Calculated properties

- TlGaO3 in C2/m: HSE06 theoretical smallest valence-to-conduction band separation at the same k-point 1.84 eV, theoretical energy gap including spin-orbit interaction 1.77 eV, mass density 8.06 g cm⁻³, formation energy with respect to competing phases 28 meV per atom
- Ni4TlPb4Bi8 in P21, #4: r2SCAN atomic volume 29.0 Å3/atom
- KBa3Sr4Ir4Ta4O24 in P-3m1, #164, neutral missing O atom, under oxygen-rich conditions: r2SCAN formation energy 3.18 eV
- Sr3Cl2F4 in P4/nmm, #129: HSE06 theoretical energy band gap 7.47 eV